Simulation summary

bare Co(0001) surface, surface Co atom (bonded to 12 Co; 1.9 Å below the surface's top heavy atom; one of 16 alike) by r2SCAN+rVV10 → smallest bond length d(Co–Co) 2.39 Å, largest bonded Co–Co distance 2.51 Å